[r²SCAN] tetragonal lanthanum iridium silicide LaIrSi₃ [I4mm, no. 107], Vac_La×, lanthanum-rich environment: defect formation energy = 4.6 eV
[r²SCAN] tetragonal barium gadolinium cobalt oxide BaGdCo₂O₅(101) slab [P4/mmm, no. 123], top layer a half layer of Ba, then O: outward displacement of the outermost Ba atoms relative to the slab centre = -0.16 angstrom
[r²SCAN] Ni0.746Cu0.254 [Fm-3m], random alloy: average sphere-integrated spin moment magnitude per Ni atom = 0.70 Bohr magnetons
[HSE06] orthorhombic Ta₂NbO₇F(120) slab [Cmmm, no. 65], top layer O, then TaO, from the bulk band edges: VBM depth below vacuum = 7.7 eV
[HSE06] monoclinic calcium chromium hafnium oxide Ca₂CrHfO₆(001) slab [P2₁/c, no. 14], top layer 2 O, then CrHf, from the bulk band edges: VBM depth below vacuum = 6.8 eV
[r2SCAN with HSE06 band edges] olivine-type calcium thiosilicate, Vac_S, 8d (0.17, 0.54, 0.27), at the defect's most favourable chemical potentials (remark: further charges may be stable): formation energy (E_F = E_g/2) = 2.19 eV
[r2SCAN+rVV10 with HSE06 band edges] antiperovskite Sr₃BiN, Vac_N (remark: further charges may be stable): number of unpaired spins in charge state +2 = 1
[r²SCAN] Ca3Ni4Si4 [I-43m], (211) surface, ending in Si over 2 Si: WF = 3.7 eV
[r2SCAN+rVV10 with HSE06 band edges] monoclinic rubidium strontium thorium sulfide Rb₂SrThS₄ [P2/m, no. 10], La_Sr, optimal growth conditions for forming the defect (remark: further charges may be stable): formation energy (E_F = E_g/2) = -1.19 eV
[r²SCAN] YPtP [P-6m2], (0001) surface, ending in half a plane of Y over PtP: WF = 2.3 eV
[r²SCAN] Zn3Sb4O6F6 [I-43m], (110) surface, ending in F (out of O2F2) over Zn2F2, from the bulk band edges: VBM depth below vacuum = 7.6 eV
[r2SCAN+rVV10] cubic magnesium zinc telluride Mg₃ZnTe₄ [P4̄3m, no. 215]: volume per atom = 32 Å3/atom
[r2SCAN+U] rhombohedral lanthanum chromium oxide(112̄0) slab [R3̄c, no. 167], top layer 2 O, then O: height of occupied surface states above the valence-band maximum (VBM) = 0.13 eV, E_CBM − E_SS (lowest unoccupied surface state) = 0.55 eV, mean of the two principal surface stresses (tension positive) = 1.2 N/m
[r2SCAN+rVV10 with HSE06 band edges] MgHg2CdTe4 [I-42m], N on Te's site, in the growth that favours it most (remark: further charges may be stable): energy of formation for net charge +1 with the electron chemical potential at the VBM = 3.93 eV, energy of formation for net charge -1 with the electron chemical potential at the VBM = 4.00 eV
[r2SCAN+rVV10 with HSE06 band edges] Tl2HfSe3 [P21/m], interstitial Hf (remark: further charges may be stable): number of unpaired spins in charge state +4 = 0.00, number of unpaired spins in charge state +3 = 1, number of unpaired spins in charge state +2 = 0.00, number of unpaired spins in charge state +1 = 1
[r2SCAN with HSE06 band edges] 24R-silicon carbide, P_C, on the 3a site, fractional coordinates 0, 0, 0.11: E(+/0) - E_VBM = 2.54 eV, donor ionization energy (+/0) = 0.06 eV; vs experiment: SiC (4H, P63mc): defect level below the conduction band = 60 meV, or 0.06 eV (for P, donor, hexagonal site); SiC (phase not stated): defect level below the conduction band = 120 meV (for P, donor, cubic site)